TiO<sub>2</sub> (anatase, 16 f.u.) with 2 of the Ti sites occupied by In and 1 of the O sites vacant, lowest arrangement found, stress-free, space group Pm, the ideal anatase cell's axes a ≤ b, single domain at 0 K and fixed strain / DFT-LDA (remark: the same calculation in r2SCAN+rVV10 missed its lab check) / ΔD/(ε<sub>0</sub> ΔE) along a between E = ±1 MV/cm: 52.1 / P<sub>ind</sub> along a at 1 MV/cm: 4.53 μC/cm2 / ESD at 1 MV/cm along a: 2.23 J/cm³
otherwise clean silicon(001)-2×1 with one germanium atom in the nearest like top site not bonded to the site, reaction SiH2Cl* → SiHCl* + H* (decomposition of an adsorbed fragment; the group's H moves to a surface Si atom that is three or more bonds from its site, and its Si atom bonds to a surface Ge atom that is two bonds from its site) at the two atoms of one dimer (Si-SiH2Cl and Si-Cl), 2.36 nm² surface cell / rev-vdW-DF2//r2SCAN+rVV10 (remark: not checked against measurements; a bare dimer is flat rather than buckled in some state) / ΔE<sub>rxn</sub>: -0.13 eV / energy of reaction to the product, lowest-energy site found: -0.84 eV
low-density amorphous InGaZnO<sub>4</sub> (4.75 g/cm³), Zn atom (bonded to 4 O; 2.77 Å from the defect) at interstitial H (charge -1; as H on metal; nearest metals In at 1.8 Å, Ga at 2.7 Å, Zn at 2.8 Å, Ga at 3.1 Å and In at 3.3 Å) / r2SCAN meta-GGA (remark: not checked against measurements; a learned potential made the glass; usually not the lowest form at this charge; without the cell's charged background, about 0.2 eV higher per unit of positive charge; with the core hole its sign may differ) / initial-state Zn 1s core-level binding energy shift relative to the Zn average in the defect-free film: 0.39 eV / Zn 1s binding energy shift in the initial-state approximation, relative to the same atom without the defect: -0.03 eV
tungsten (W) (space group #229), substitutional Sn solute on the W site at a coherent (112) twin boundary / RPBE on r2SCAN geometries (remark: not checked against measurements) / E<sub>seg</sub> at the site nearest the fault plane, negative for binding: -0.208 eV / E<sub>seg</sub> at the most stable site near the fault, negative for binding: -0.357 eV
Sc6Pb5 (space group Ibam), r2SCAN structure, axes c < a < b / LAK / ρ₀λ product along a (constant mean free path approximation): 39.7 ×10⁻¹⁶ Ω m² / ρ₀λ product along b (constant mean free path approximation): 43.2 ×10⁻¹⁶ Ω m² / ρ₀λ product along c (constant mean free path approximation): 43.5 ×10⁻¹⁶ Ω m² / product of bulk resistivity and electron mean free path ρ<sub>0λ</sub> (constant λ, conductivity averaged over directions): 42.1 ×10⁻¹⁶ Ω m²
amorphous In-Ga-Zn oxide (In:Ga:Zn = 2:2:1), O atom (bonded to 1 In, 2 Ga and 1 Zn; 2.87 Å from the defect) at interstitial H (charge +1; as a hydroxyl; nearest metals In at 2.3 Å, In at 2.6 Å, In at 2.7 Å, In at 2.7 Å and Ga at 3.0 Å) / r2SCAN meta-GGA (remark: not checked against measurements; a learned potential made the glass; includes a lasting rearrangement of the glass; without the cell's charged background, about 0.2 eV higher per unit of positive charge; with the core hole its sign may differ) / initial-state O 1s core-level binding energy shift relative to the O average in the defect-free film: 0.82 eV / O 1s binding energy shift in the initial-state approximation, relative to the same atom without the defect: 0.08 eV
freestanding Hf<sub>0.5</sub>Zr<sub>0.5</sub>O<sub>2</sub> membrane with (010) faces and 8 cation layers, derived from the antipolar orthorhombic Pbca polymorph, indices in the a, b, c = 10.0, 5.2, 5.1 Å setting, Hf/Zr alternating plane by plane, adsorbate-free / r2SCAN+rVV10 (remark: not checked against measurements) / effective coordination number in cation layer 7, counted from the surface with the higher vacuum level: 6.8 / effective coordination number in cation layer 8, counted from the surface with the higher vacuum level: 5.0
MoCl<sub>5</sub> on the Si-terminated tetragonal MoSi<sub>2</sub>(112) surface at an initial H coverage of 7.3 atoms/nm², surface cell area 1.24 nm² / RPBE//rev-vdW-DF2 (remark: the same calculation in rev-vdW-DF2 missed its lab check on clean surfaces; the layer rearranges into a higher form than its reference, and a lower one may exist; it may split as it lands; an adsorbed state may be short-lived; it binds differently on the clean surface) / shift in adsorption energy vs. the clean surface (positive if weaker): 1.16 eV
(2×1)-reconstructed Si(100) surface with each dimer atom capped by one H, C atom (in C2HF3O2; bonded to 3 F and C) of reacted CF3COOH (inserted into a surface Si-Si bond), θ = 0.85 nm⁻² / r2SCAN ΔSCF on r2SCAN+rVV10 geometries (remark: not checked against measurements; other products may be lower) / ΔBE_initial-state(C 1s) vs. C bonded to 3 F and C in CF<sub>3</sub>COOH(g): -0.53 eV
a free-standing (001) film of 9 cation layers cut from rutile (P42/mnm) TiO2, bare / r2SCAN+rVV10 (remark: the same calculation in HSE06 missed its lab check; the k-mesh can miss a band edge) / bulk-referenced ionization potential (average of the two surfaces): 5.86 eV
aluminum nitride (AlN), C<sub>N</sub>-H<sub>i</sub>, charge +1, spin 1/2, about Cs symmetry, nucleus: Al with 3 N at 1.87 to 1.88 Å and 1 C at 2.00 Å, 2.0 Å from the atom with the most spin / HSE06 hybrid DFT (remark: the isotropic part lacks core polarization) / smallest-magnitude principal value of the ²⁷Al hyperfine tensor: -20.4 MHz / principal ²⁷Al hyperfine coupling of second-largest magnitude: -20.5 MHz / principal ²⁷Al hyperfine coupling of largest magnitude: -21.1 MHz
gaseous W(NtBu)2, name: bis(tert-butylimido)tungsten / binary-encounter-Bethe (BEB) theory on Hartree-Fock orbitals with an ωB97M-V threshold (remark: not checked against measurements; Hartree-Fock's electronic state may differ from DFT's; spin-contaminated) / Maxwellian electron-impact ionization rate coefficient at T<sub>e</sub> = 2 eV: 1.6e-15 m³/s / Maxwellian electron-impact ionization rate coefficient at T<sub>e</sub> = 3 eV: 8.6e-15 m³/s / Maxwellian electron-impact ionization rate coefficient at T<sub>e</sub> = 5 eV: 4.6e-14 m³/s / Maxwellian electron-impact ionization rate coefficient at T<sub>e</sub> = 10 eV: 2.2e-13 m³/s
Ge adatom on a freestanding 2H-WSe<sub>2</sub> monolayer / r2SCAN+rVV10 / thermodynamically stable charge state with the Fermi level at mid-gap: 0.00 e
bare Rh(111) surface, surface Rh atom (bonded to H and 9 Rh; level with the adsorbate-free surface's top heavy atom) beside reacted Ta(NMe2)5 (split into C8H24N4Ta (on Rh) and C2H6N (on Rh)), θ = 1.01 nm⁻² / PBEsol ΔSCF on r2SCAN+rVV10 geometries (remark: its lab check passed, but had no case like this; other products may be lower) / Rh 3d5/2 BE (vs. E<sub>F</sub>, one-point calibration to experiment): 306.85 eV / Rh 3d5/2 core-level shift with respect to the substrate line: -0.37 eV
fluorinated monoclinic ZrO2(-111), with 18.0 F per nm², etch step *ZrF4 + HCl(g) → *ZrF4-Cl + H (on 1 O) (HCl splitting its H-Cl bond), at a site with one Zr that starts bonded to O at 1.97, O at 1.99, O at 2.24, F at 2.02, F at 2.07, F at 2.16 and F at 2.36 Å, 1.33 nm² cell / HSE06-D3(BJ)//r2SCAN+rVV10 (remark: not checked against measurements; the product is barely a minimum; the surface is metastable, as it has a lower form) / product energy minus the sum of the isolated reactant energies: 1.05 eV
reaction Al(C2H5)2(hfac)* → Al(C2H5)(hfac)* + C2H5* on Al-terminated θ-CuAl2(001), hfac: hexafluoroacetylacetonate / harmonic transition-state theory on optB88-vdW//rev-vdW-DF2 (remark: the same calculation in rev-vdW-DF2 missed its lab check on barriers; the barrier may be too low, as DFT didn't follow the whole path) / 200 °C forward rate constant, log10(k/s⁻¹): 7.4 / 300 °C forward rate constant, log10(k/s⁻¹): 8.3 / 400 °C forward rate constant, log10(k/s⁻¹): 9.0 / log10 of the reverse rate constant in s⁻¹ at 300 °C, per site at unit coverages: 4.6 / log10 of the reactive sticking coefficient at 300 °C: 0.0
zinc blende AlN with Cr on 41.7% of the cation sites, stress-free, one quasi-random Al28Cr20N48 cell / DFT (PBEsol) (remark: not checked against measurements; an electronic state is unsure; a structure has almost no gap, so the k-mesh may be too coarse) / energy relative to the wurtzite-type (B4) structure: -47.1 meV per formula unit
SnCl<sub>3</sub>Br → SnCl<sub>3</sub> + Br (gas phase) / CCSD(T)//ωB97X-D3(BJ) (remark: not checked against measurements) / bond strength (BDE, 0 K): 3.05 eV
Si<sub>3</sub>Ge (P-4m2) containing 1.5×10²¹ Sn atoms/cm³ in place of 12.5% of the Ge atoms, periodically doped ordered alloy, neutral impurities, r2SCAN cell parameters from before doping, excluding SOC / TASK on r2SCAN geometries (remark: not checked against measurements) / energy of the conduction valley at 0.33 of the way from Γ to Z relative to the band edge (undoped host): 0.254 eV / change on doping in the energy of the conduction valley at 0.33 of the way from Γ to Z relative to the band edge: 0.028 eV
the product complex of the gas-phase ligand exchange GeCl4 + Al(N(CH3)2)3 → GeCl3N(CH3)2 + Al(N(CH3)2)2Cl, singlet / ωB97M-V//ωB97X-D3(BJ) (remark: not checked against measurements) / enthalpy relative to the separated reactants at 298 K: -168.8 kJ/mol
beta-silicon nitride, N<sub>Si</sub>, total spin moment of 1 μB in the -4 charge state and 0 μB in the -5 charge state / r2SCAN meta-GGA (remark: one charge is never the lowest (negative U); the same atoms are lower as another defect; an unsure charge correction; this method missed its lab check) / transition level ε(4-/5-) measured from the VBM: 4.19 eV / transition level ε(4-/5-) measured down from the CBM: 0.80 eV
gas-phase abstraction from Al(CH<sub>3</sub>)<sub>3</sub> by OH to form Al(CH<sub>2</sub>)(CH<sub>3</sub>)<sub>2</sub> and H<sub>2</sub>O / ωB97M-V//ωB97X-D3(BJ) / enthalpy of reaction at 298 K: -79.0 kJ/mol / ΔG<sub>r</sub> at 1 bar and 100 °C: -84.5 kJ/mol / ΔG<sub>r</sub> at 1 bar and 200 °C: -86.4 kJ/mol / ΔG<sub>r</sub> at 1 bar and 300 °C: -88.4 kJ/mol / ΔG<sub>r</sub> at 1 bar and 400 °C: -90.4 kJ/mol
magnesium oxide (MgO), Fe<sub>Mg</sub>, charge state +1, 5 unpaired electrons, free-carrier scattering neglected, defect concentration 1 × 10²⁰ cm⁻³ / r2SCAN + T-matrix and Boltzmann transport (remark: this method missed its lab check on dopants that give free carriers; the defect's scattering is probably a little low; leaves out scattering by the defect's spin or reorientation) / κ<sub>L</sub> reduction at 300 K: 15 % / Δ(1/κ) at 300 K: 3.3 m K/kW
CCHCC(a) → CHC(a) + C2(a), IrAl(110), Al/Ir termination / RPBE//rev-vdW-DF2 (remark: not checked against measurements) / energy of reaction with all species adsorbed separately: -0.03 eV